[HISS] As_Ga near the HfO₂/GaAs(110) interface, GaAs side of interface 2 (lower (110) face, against HfO₂), 1.1 Å deep, coordinated by 3 As + 1 O (remark: one site in one model; shallow levels aren't counted; includes a wider rearrangement of the stack; the defect moves or rebonds away from this site): preferred charge state in the p-type limit (Fermi level at the GaAs VBM) = 2 e, q(EF = E_CBM), GaAs = -2 e